DFT results

| compound | space group | case | method | remark | result |
|---|---|---|---|---|---|
| monoclinic Al3N4Y(100) surface | C2/m | 19.8 Å film | SCAN | - | E_vac − E_CBM 2.35 eV |
| monoclinic CdCuMg4O6 | P2/m | neutral missing O atom (VO) (site 4 of 4), 24-atom cell, from the pure elements | LDA | - | defect formation energy 5.27 eV |
| trigonal ordered Cd0.5Hg0.5Te(11-20) surface | P3m1 | 6.9 Å film | PBEsol+D3(BJ) | doubtful: it includes the strain energy of another functional's geometry | surface energy 0.40 J/m^2 |
| orthorhombic titanium monosilicide (TiSi) | Cmmm | - | rSCAN | - | D(E) averaged from about 0.4 eV below to about 0.4 eV above E_F 0.553 states/eV per atom |
| YIn2N3 | Immm | (001) surface, 10.0 Å film | PBE | - | mean nearest-neighbour distance 2.269 angstrom; slab thickness between the outermost nuclei 8.233 angstrom; shortest interatomic contact 2.244 angstrom |
| rhombohedral AlGa2InO6 | R3 | - | AM05 | doubtful | hole effective mass (harmonic mean over directions) 1.633 m_e |
| Ni | Fm-3m | (001) surface, 3.5 Å film | PBE | - | D(E) averaged from about 0.2 eV below to about 0.2 eV above E_F 1.725 states/eV per atom; spin polarisation of the electronic states near the Fermi level -78.34 %; largest atomic spin magnetic moment 0.774 μ_B |
| rhombohedral CoCu(11-20) surface | R-3m | 8.6 Å film | PBE | - | D(E) averaged from about 0.2 eV below to about 0.2 eV above E_F 0.974 states/eV per atom; spin polarisation of the electronic states near the Fermi level -66.05 %; largest atomic spin magnetic moment 1.776 μ_B |
| SnSi4C5 | I-4 | neutral Sn-on-Si antisite, 30-atom cell, from the pure elements | LDA | doubtful: it includes the strain energy of another functional's geometry | defect formation energy 2.52 eV |
| tetragonal lithium aluminum oxide (LiAlO2) | P4_12_12 | neutral missing O atom (VO), 32-atom cell | PBEsol | - | average outward displacement of the defect's nearest neighbors 0.013 angstrom; maximum host-atom displacement 0.270 angstrom |
| tetragonal Co2NiSi6(100) surface | I4/mmm | 3.8 Å film | PBEsol | - | surface energy 1.80 J/m^2 |
| rhombohedral AgAu(10-10) surface | R-3m | 5.9 Å film | revPBE | - | calculated band gap 0.00 eV |
| alpha-germanium monotelluride | - | - | PBE | - | calculated lowest direct band-gap energy E_dir 0.420 eV |
| trigonal Ge2PbSn | P3m1 | - | PBE+D3 | - | V/N 31.4 Å³/atom |
| trigonal HfSe2Te2Zr | P3m1 | - | r2SCAN+D3(BJ) | - | formation energy -1.29 eV/atom |
| trigonal Al2GaSb3 | P3m1 | P substituting for Sb (PSb) (next to 1 Al and 3 Ga), 1 in 12 | PBEsol | - | substitution energy E_sub -0.21 eV |